First-principles data

nickel impurity at the CSL Σ9 (114)[11̄0] symmetric tilt boundary in fcc rhodium, Rh-site substitution at the site of greatest compression, GB area per solute 1.23 nm² by r2SCAN (remark: this method missed its lab check) → segregation energy from substitutional solution in bulk rhodium (negative when the solute is bound) -0.21 eV